Compound, Space group, Case, Method, Remark, Result
(10-10)-oriented Li₄BaBi₂ surface, R-3m, 4.2 Å thick layer, DFT (LDA), "doubtful: the cells may differ in a second way, such as a distortion that only some of them made, so their differences needn't come from the stated change", electron work function 2.71 eV
rock-salt ZnO, Fm-3m, "Nb substituting for Zn, 1 in 16", DFT (r2SCAN), -, length of lattice vector a 4.310 Å; mean dopant-site bond length (CN = 6) 2.190 Å; change in average atomic volume 3.025 %
AlN, F-43m, "Pd(Al), on 1 of 27 sublattice sites", DFT-PBEsol, -, M_tot per cell 3 Bohr magnetons; largest atomic spin magnetic moment 1.162 Bohr magnetons
(110)-oriented arsenopyrite-type FeAsTe surface, -, 8.2 Å thick layer, DFT-PBEsol, doubtful, electron work function 4.53 eV